Compound & Symmetry & Case & Theory & Remark & Result & experiment \\
\hline
(101) WHfO$_4$ surface & P4/mmm, No. 123 & slab thickness = 5.7 Å & DFT (PBE) & - & electronic density of states near the Fermi level (within about 0.2 eV) 0.685 states/eV per atom & - \\
(110) ordered In$_{0.5}$Ga$_{0.5}$Se surface & P4/mmm, No. 123 & slab thickness = 11.5 Å & DFT (PBE) & - & electronic density of states near the Fermi level (within about 0.2 eV) 0.401 states/eV per atom & - \\
(100) CuYAs$_2$ surface & P4/nmm, No. 129 & slab thickness = 7.7 Å & vdW-DF & - & electronic density of states near the Fermi level (within about 0.2 eV) 0.182 states/eV per atom & - \\
(100) PdPtSi$_2$ surface & Pmn2$_1$, No. 31 & slab thickness = 7.1 Å & DFT (PBEsol) & - & electronic density of states near the Fermi level (within about 0.2 eV) 0.380 states/eV per atom & - \\
(100) Ni$_2$Co$_3$Si$_{10}$ surface & C2/m, No. 12 & slab thickness = 10.9 Å & DFT (r2SCAN) & - & electronic density of states near the Fermi level (within about 0.2 eV) 0.349 states/eV per atom & - \\
AlRh & - & (110) surface slab, approximately 8 Å thick, with Zr on the outermost Al sites & DFT (PBEsol) & - & electronic density of states near the Fermi level (within about 0.2 eV) 0.615 states/eV per atom & - \\
CdSb4 & P21/c & - & RPBE & - & electronic density of states near the Fermi level (within about 0.2 eV) 0.079 states/eV per atom & - \\
AlCuTi$_2$ & Pmmm, No. 47 & - & DFT (PBEsol) & - & electronic density of states near the Fermi level (within about 0.2 eV) 0.963 states/eV per atom; average Fermi velocity 3.160 10⁵ m/s; Hill shear modulus 56.44 GPa; Young's modulus (Voigt–Reuss–Hill average) 147.6 GPa; Voigt-Reuss-Hill Poisson ratio ν$_{VRH}$ 0.308; polycrystalline P-wave velocity 6.217 km s⁻¹ & - \\
(110) SnCo$_2$V surface & Fm$\bar{3}$m, No. 225 & slab thickness = 4.2 Å & DFT (PBEsol) & - & electronic density of states near the Fermi level (within about 0.2 eV) 1.295 states/eV per atom; largest single-site spin moment (m$_{max}$) 0.000 μB & - \\
AlCd & R$\bar{3}$m, No. 166 & - & DFT (PBE) & - & electronic density of states near the Fermi level (within about 0.2 eV) 0.353 states/eV per atom & - \\
WNbS$_2$Se$_2$ & Cm, No. 8 & - & PBE+D3(BJ) & - & electronic density of states near the Fermi level (within about 0.2 eV) 0.493 states/eV per atom & - \\
CoCuAl & F-43m & (110) surface, 5.8 Å film & WC & - & electronic density of states near the Fermi level (within about 0.2 eV) 0.846 states/eV per atom; spin polarisation of the electronic states near the Fermi level -47.00 %; largest single-site spin moment (m$_{max}$) 1.300 μB & - \\
ordered Si$_{0.5}$Ge$_{0.25}$Sn$_{0.25}$ & P3m1, No. 156 & - & DFT (r2SCAN) & doubtful & electronic density of states near the Fermi level (within about 0.2 eV) 0.062 states/eV per atom & - \\
VBiSe$_4$ & P2/m, No. 10 & atomically thin sheet, 1-layer-thick film & DFT (LDA) & doubtful: the cell's symmetry or starting geometry may have kept it from a lower structure & electronic density of states near the Fermi level (within about 0.2 eV) 0.410 states/eV per atom; spin polarisation of the electronic states near the Fermi level 28.75 %; largest single-site spin moment (m$_{max}$) 0.182 μB & - \\
hcp Ni & P63/mmc & - & revPBE & - & electronic density of states near the Fermi level (within about 0.2 eV) 2.037 states/eV per atom; average Fermi velocity 2.104 10⁵ m/s; spin polarisation of the electronic states near the Fermi level -84.10 %; largest single-site spin moment (m$_{max}$) 0.690 μB & Ni (fcc, Fm-3m): ordered moment 0.6 μB (for Ni, 0 K, neutron diffraction) \\
(110) CrWSi$_4$ surface & C2/m, No. 12 & slab thickness = 11.6 Å & DFT (r2SCAN) & doubtful & electronic density of states near the Fermi level (within about 0.2 eV) 0.470 states/eV per atom & - \\
Nb$_3$Cl$_8$ & P$\bar{3}$m1, No. 164 & atomically thin sheet, 2 layers thick & DFT (LDA) & - & electronic density of states near the Fermi level (within about 0.2 eV) 0.467 states/eV per atom & - \\
(001) NiRuGe$_2$ surface & P2$_1$, No. 4 & slab thickness = 4.7 Å & DFT (PBEsol) & doubtful & electronic density of states near the Fermi level (within about 0.2 eV) 0.467 states/eV per atom & - \\
LaAu & - & (110) film, about 10 Å thick & DFT (PBEsol) & - & electronic density of states near the Fermi level (within about 0.2 eV) 0.915 states/eV per atom & - \\
(110) L21 AlFeCo$_2$ surface & - & slab thickness = 4.0 Å & DFT (PBE) & - & electronic density of states near the Fermi level (within about 0.2 eV) 1.019 states/eV per atom; spin polarisation of the electronic states near the Fermi level -45.62 %; largest single-site spin moment (m$_{max}$) 2.665 μB & - \\
WNbS$_4$ & Pmmn, No. 59 & atomically thin sheet, 1-layer-thick film & DFT (PBE) & - & electronic density of states near the Fermi level (within about 0.2 eV) 0.451 states/eV per atom & - \\
CuO & P42/mmc & - & PW91 & - & electronic density of states near the Fermi level (within about 0.2 eV) 0.551 states/eV per atom; average Fermi velocity 2.978 10⁵ m/s & - \\
(100) TiNbO$_4$ surface & I$\bar{4}$m2, No. 119 & slab thickness = 3.9 Å & revPBE & - & electronic density of states near the Fermi level (within about 0.2 eV) 0.445 states/eV per atom & - \\
(100) Ir$_3$V surface & I4/mmm, No. 139 & slab thickness = 7.6 Å & DFT (r2SCAN) & - & electronic density of states near the Fermi level (within about 0.2 eV) 0.889 states/eV per atom & - \\